First-principles data

the (110) fcc platinum surface (d_slab = 9.7 Å) was studied in PBEsol, where its surface energy equals 2.3 J/m². Measurements on Pt (Fm-3m) find a mean surface energy of 2.28 J/m² (solid at melting point).
Within PBEsol, the (11-20) YTeF surface (R-3m) (d_slab = 6.1 Å) is found to have a surface energy of 0.6 J/m².
Within PET-OMat-S (machine-learned potential), the (100) SrCu2Sb2 surface (P4/nmm) (d_slab = 4.5 Å) is found to have a surface energy of 0.5 J/m².
Within MACE-MPA-0 (machine-learned potential), the (010) surface of Ta2O5 (ditantalum pentoxide) (Cmmm) (d_slab = 13.0 Å) is found to have a surface energy of 0.7 J/m².
Within PBE, LaY5O9 (Cm) is found to have a theoretical widest gap near the Fermi level of 3.881 eV and a theoretical gap between filled and empty levels of 3.881 eV.
Within r²SCAN, the (010) FeNi3B4 surface (Amm2) (d_slab = 5.7 Å) is found to have a net moment of 0.2 μB per atom.
Within rev-vdW-DF2, the Cl_Se defect (site 1 of 4) in W2MoReSe8 (Pmm2) (1 out of 16) is found to have a substitution energy of 0.7 eV.
Within PBE+D3(BJ), a neutral Mo vacancy in TaMoS3Te (P3m1) (24-atom cell, from the pure elements) is found to have a defect formation energy of 6.5 eV.
Within rSCAN, the (001) β-stannous telluride surface (d_slab = 9.4 Å) is found to have an electron affinity of 3.9 eV. Measurements on SnTe (cubic, Fm-3m) find an electron affinity of 4.5 eV (298 K).
Within LDA, ordered PtGe0.5Si0.5 (Pm) is found to have a density of states within about 0.4 eV of the Fermi level of 0.270 states/eV per atom.
The neutral V_S defect (site 6 of 7) in Mo3ReS7Te (P3m1) (36-site supercell, all Δμ = 0 relative to the elemental phases) was studied in rev-vdW-DF2 (remark: doubtful: it includes the strain energy of another functional's geometry), where its defect formation energy equals 3.2 eV.
Within r2SCAN+D3(BJ), a freestanding sheet of brucite-type H2ZnO2 (3 monolayers) is found to have an electron affinity of 1.0 eV.